First-principles data

When BaAu₂In in R-3m is calculated with optB88-vdW, the E_form is -0.62 eV per atom.